| crystal | space group | system | theory | remark | result |
|---|---|---|---|---|---|
| Ca2Mg4Zn(0001) | R-3m | 14.8 Å thick film | PBEsol+D3(BJ) | doubtful: it includes the strain energy of another functional's geometry | surface energy 0.9 J/m2 |
| AuCa3Pd2 | Cmmm | - | PET-OMat-S (machine-learned potential) | without LO-TO splitting | highest zone-center phonon 194 cm-1 |
| HfN6Sc5(010) | C2/m | 9.5 Å thick film | PBEsol | - | surface energy 2.9 J/m2 |
| orthorhombic GaLuO3(100) | - | 5.5 Å thick film | r2SCAN | - | electron affinity 3.1 eV |